## monoclinic Pu$_2$BiNa$_3$Te$_6$ (#12)
r2SCAN+rVV10 results
V/N: 32.5 Å^3/atom

## tetragonal Fe$_4$CaB$_4$ (#86)
r2SCAN results
V/N: 10.6 Å^3/atom

## U2Ni12P7 (P-6)
r2SCAN results
V/N: 12.4 Å^3/atom

## monoclinic RbCaC$_2$O$_6$ (#15)
r2SCAN results
V/N: 14.4 Å^3/atom

## monoclinic V$_2$RbCs$_3$Br$_9$ (#12)
r2SCAN+U+rVV10 results
V/N: 34.9 Å^3/atom

## FeRh3Ir4 (C2/m)
r2SCAN results
V/N: 13.8 Å^3/atom

## monoclinic UCa$_2$Tl$_2$Se$_6$ (#12)
r2SCAN+rVV10 results
V/N: 30.5 Å^3/atom

## monoclinic CdMgP$_2$O$_7$ (#5)
r2SCAN results
V/N: 11.4 Å^3/atom

## Na2CeSc2Se6 (C2/m)
r2SCAN+rVV10 results
V/N: 25.6 Å^3/atom

## monoclinic WAc$_2$LiO$_6$ (#14)
r2SCAN+U results
V/N: 13.2 Å^3/atom

## MgZr2In2 (P4/mbm)
r2SCAN results
V/N: 22.8 Å^3/atom

## Ca2ScUO6 (P21/c)
r2SCAN+U results
V/N: 13.3 Å^3/atom

## orthorhombic Zn$_2$Mg$_4$Ca (#65)
r2SCAN results
V/N: 22.4 Å^3/atom

## Li2MnGeBr6 (R3)
r2SCAN+U+rVV10 results
V/N: 24.9 Å^3/atom

## tetragonal GaZn$_3$Ag$_4$Ba$_2$ (#115)
r2SCAN results
V/N: 23.3 Å^3/atom

## orthorhombic Zn$_5$Rb$_2$P$_4$ (#63)
r2SCAN results
V/N: 20.1 Å^3/atom